Ba$_{2}$Pt$_{6}$InGe (C2/m, no. 12) was studied in r2SCAN, where its ε$_{2}$^inter(3 eV) equals 12 and its ε$_{2}$^inter(5 eV) equals 4.9.
Within r2SCAN+rVV10, Ca$_{2}$BiF (P2$_{1}$/c, no. 14) is found to have a modulus of rigidity of 24.8 GPa, a modulus of elasticity of 62.6 GPa, a Poisson's ratio σ of 0.26, a density of 4.93 g/cc, a bulk modulus (K) of 42.7 GPa and a universal anisotropy index (5G_V/G$_{R}$ + K$_{V}$/K$_{R}$ − 6) of 0.56.
CuIn3As2Se2 (P-4m2) was studied in r2SCAN+rVV10, where its Pugh's ratio B/G equals 2.45, its longitudinal sound velocity equals 4.10 km s⁻¹, its transverse acoustic velocity equals 2.11 km s⁻¹, its mean sound speed equals 2.36 km s⁻¹, its Debye temperature (Θ$_{D}$) equals 237 K and its minimum lattice thermal conductivity κ$_{min}$ equals 0.52 W/m·K.
MgPt$_{7}$Bi$_{2}$P$_{2}$ (I4/mmm, no. 139) was studied in r2SCAN, where its mean Mg Bader volume equals 5.1 Å^3, its mean Pt Bader volume equals 20.6 Å^3, its mean Bi Bader volume equals 23.7 Å^3 and its mean P Bader volume equals 14.8 Å^3.
TlBiSeS (R3m) was studied in r2SCAN+rVV10 shifted to the HSE06 gap, where its ordinary index n$_{o}$ at 589 nm (E ⊥ c) equals 4.84 and its RI at 589 nm (along c) equals 4.79.
Rb$_{2}$CaCdAs$_{2}$ (P$\bar{4}$m2, no. 115) was studied in r2SCAN+rVV10, where its average Rb Bader charge equals 0.73 e, its average Ca Bader charge equals 1.36 e, its average Cd Bader charge equals 0.24 e and its average As Bader charge equals -1.53 e.
Within r2SCAN, CaLaInSn (F-43m) is found to have a ΔE$_{f}$ of -0.66 eV/atom.
CaZnSi (Pnma, no. 62) was studied in r2SCAN, where its plasma frequency equals 1.82 eV, its RMS Fermi velocity equals 4.45 ×10⁵ m/s, its product of electrical resistivity ρ and carrier mean free path λ equals 70.6 ×10⁻¹⁶ Ω m², its lowest free-carrier plasma energy equals 1.56 eV, its highest plasma frequency ω$_{p}$ in any direction equals 2.09 eV and its ρλ product along the best axis equals 56.8 ×10⁻¹⁶ Ω m².
ThPb (I4$_{1}$/amd, no. 141) was studied in r2SCAN, where its colour parameter L* equals 81, its colour parameter a* equals 0.00, its CIELAB yellow-blue coordinate b* equals 0.00 and its C*$_{ab}$ equals 0.00.
CaMgZn (Pbcm, no. 57) was studied in r2SCAN, where its small-sphere absorption in water over the 400–700 nm range equals 24 μm²/μm³ and its small-sphere absorption in water over the 700–1350 nm range equals 3.2 μm²/μm³.
Within r2SCAN, NaHg2 (P6/mmm) is found to have a wavelength of the dip in reflectivity of 490 nm and a reflectivity at the dip wavelength of 42 %.
Hf$_{5}$Ir$_{6}$Zn (Immm, no. 71) was studied in r2SCAN, where its bare Drude plasma energy equals 4.61 eV, its lowest principal unscreened plasma frequency equals 2.44 eV, its lowest plasmon energy ħω_pl equals 18.78 eV, its total solar absorptance of an opaque surface equals 44 %, its visible light transmittance of a 10 nm film equals 23 % and its width of the hyperbolic frequency range equals 0.08 eV.
Within r2SCAN, CaRhGe$_{3}$ (I4mm, no. 107) is found to have a mean Ca Bader volume of 14.1 Å^3, a mean Rh Bader volume of 21.8 Å^3 and a mean Ge Bader volume of 20.2 Å^3.
Within HSE06, C28H34N8O4Se2 (P-1) is found to have a computed lowest direct bandgap of 3.17 eV and a computed energy gap including spin-orbit interaction of 3.12 eV.
Rh$_{2}$Ge$_{3}$ (C2/m, no. 12) was studied in r2SCAN, where its ΔE$_{f}$ equals -0.39 eV/atom.
BaSrPd (P3m1, no. 156) was studied in r2SCAN+rVV10, where its bare Drude plasma energy equals 2.11 eV, its lowest plasmon energy ħω_pl equals 5.88 eV, its Q$_{LSP}$ (−ε′/ε″) at 633 nm equals 0.21, its total solar absorptance of an opaque surface equals 49 %, its visible light transmittance of a 10 nm film equals 46 % and its width of the hyperbolic frequency range equals 0.00 eV.